DFT results

diffusion of the pair of substitutional Cu and a vacancy on Ni sites along the coincidence interface of NiAl(110) with Si-terminated 3C-SiC(111), matched at 10:14 surface cells, rotated by 10.9°, SiC strained by 1.4% and -0.6% by DFT (PBEsol) (remark: the same calculation in r2SCAN missed its lab check; an idealized interface) => E_seg relative to the same defect in bulk NiAl (negative = bound) -0.35 eV
diffusion of the substitutional In–Ni-vacancy pair along the Σ3 (111)[1-10] STGB of CsCl-type NiAl by DFT (r2SCAN) (remark: not checked against measurements) => E_seg relative to the same defect in bulk NiAl (negative = bound) -1.72 eV